Zr3RuO, (110) thin film, around 9 Å in thickness, indices relative to the ordered structure's axes, outermost Zr exchanged for Sn
functional: DFT-HSE06
calculated band gap: 0.0 eV

ordered Cd0.5Zn0.5S(010) slab in Pmc21, slab thickness = 6.9 Å
functional: evGW0@PBEsol
calculated band gap: 3.9 eV

Ti2Pt2InBi in I-42d, (110) surface, 6.6 Å film
functional: HISS
calculated band gap: 0.0 eV

KNaZnSe2(001) slab in C2/c, slab thickness = 10.8 Å
functional: r2SCAN+D3(BJ)
calculated band gap: 2.5 eV